Formula  Symmetry  Theory  Remark  Result
Ge₄PbC₃  P3m1, no. 156  GFN1-xTB (tight binding)  -  density of states within about 0.2 eV of the Fermi energy 0.145 states/eV per atom; shear modulus (VRH average) 42.35 GPa; E_Hill 111.6 GPa; stiffness matrix element C11 152.2 GPa; stiffness matrix element C12 78.70 GPa; stiffness matrix element C13 52.91 GPa
WSSe  R3m, no. 160  DFT (r2SCAN)  doubtful: it includes the strain energy of another functional's geometry  E_f -0.73 eV atom⁻¹